DFT results

Crystal	Space group	System	Theory	Remark	Result
free pair of neutral iron and germanium atoms	-	most stable electronic state found	scalar-relativistic r2SCAN	-	ε_HOMO(R = 0.6 Å) -5.64 eV; ε_HOMO(R = 0.7 Å) -5.07 eV; ε_HOMO(R = 0.8 Å) -4.95 eV; ε_HOMO(R = 0.9 Å) -4.71 eV; ε_HOMO(R = 1 Å) -4.16 eV; ε_HOMO(R = 1.1 Å) -3.95 eV
amorphous indium gallium oxide with an atomic In:Ga ratio of 3:1	-	O atom (bonded to 2 In and 2 Ga at 1.87 to 2.64 Å), pristine structure from quench run 2	r2SCAN with semicore states	such values missed their lab check; a learned potential made the glass	¹⁷O quadrupole coupling constant (C_Q) 3.84 MHz
CaTiO3 with the perovskite structure	-	(110) film at +2% biaxial strain, space group Pna21	r2SCAN+rVV10	not checked against measurements	normalized projection of the VBM onto O atoms 0.94; fractional contribution of titanium to the conduction band edge 0.94; fractional contribution of oxygen to the conduction band edge 0.05
wurtzite AlN	P63mc	C on N's site, net spin 1 μB at charge 0 and 0 μB at charge -1	HSE06	this level is far from its measurements	configuration coordinate displacement ΔQ for the 0/-1 transition 1.13 amu^½ Å; maximum atomic displacement between charge states 0 and -1 0.10 angstrom
Si-F bond cleavage in Si(SiH3)3-F (cluster model of halogen-etched Si) by aqueous OH⁻	-	associative pathway, 4 additional explicit waters, etchant concentration 1 mol/L	r2SCAN-D4/SMD//B3LYP-D4	this method missed its lab check; the change with temperature is unreliable	lg(k/s⁻¹) per bond from Eyring theory at 80 °C and c(etchant) = 1 mol/L 9.1
ZnInGaO4	R3m	Si on Ga's site, ordered model, charge +1, no free-carrier scattering, 1e20 defects/cm³, averaged over directions	r2SCAN + T-matrix and Boltzmann transport	this method missed its lab check on dopants that give free carriers; the defect's scattering is probably a little low; the real, disordered material conducts heat much less well	κL (300 K, boundary MFP 20 nm) 5.40 W m-1 K-1; κL (300 K, boundary MFP 100 nm) 9.71 W m-1 K-1; κL (300 K, boundary MFP 1000 nm) 16.6 W m-1 K-1
NiAl	Pm-3m	Ru on Ni's site, rich limits set by the pure elements or spontaneous vacancies, ignoring other compounds	optB86b-vdW on r2SCAN geometries	not checked against measurements	Ru impurity formation energy in the Ni-rich limit, referenced to bulk Ru 0.08 eV; Ru impurity formation energy in the Al-rich limit, referenced to bulk Ru -0.99 eV
dried amorphous SiO2 substrate with exposed, strained silicon sites and 1.4 × 10¹⁴ free OH groups per cm²	-	O atom (bonded to S, and to Si of the surface) of intact adsorbed MeSO3H, adsorbed at an areal density of 0.69/nm²	r2SCAN+rVV10	one small patch, and a learned potential made the glass; the surface is metastable, as it has a lower form; at best metastable, as a reacted form is lower	O-S bond distance 1.50 angstrom; O(adsorbate)-Si(surface) bond distance 1.81 angstrom; height above the topmost non-hydrogen atom of the adsorbate-free surface 0.2 angstrom
electron-impact polar dissociation of Al(OAc) gas to OAc⁻ + Al⁺	-	-	B2GP-PLYP-D3(BJ)//ωB97X-D3(BJ)	not checked against measurements	thermodynamic energy threshold E_thr at 0 K 8.03 eV
electron-induced loss of a singly charged fluorine cation from gas-phase TiF2 leaving neutral TiF and 2 free electrons	-	-	B2GP-PLYP-D3(BJ)//ωB97X-D3(BJ)	not checked against measurements	thermodynamic energy threshold E_thr at 0 K 23.82 eV
dissociation of adsorbed NH into adsorbed H and N on Rh(111)	-	-	harmonic transition-state theory on RPBE//rev-vdW-DF2	-	log10(kf/s⁻¹) at 200 °C 2.0; log10(kf/s⁻¹) at 300 °C 4.0; log10(kf/s⁻¹) at 400 °C 5.4; log10 of the backward rate constant in site⁻¹ s⁻¹ at 300 °C and unit coverages 4.1
(Ba, W) co-doped monoclinic ZrO2 (P21/c) with 6.25% Ba and 6.25% W on the cation sites	-	fully relaxed Zr28Ba2W2O64 supercell, one special quasi-random structure	r2SCAN+rVV10	-	mean Bader net atomic charge on barium 1.55 e; mean Bader net atomic charge on zirconium 2.68 e; mean Bader net atomic charge on tungsten 3.15 e; mean Bader net atomic charge on oxygen -1.32 e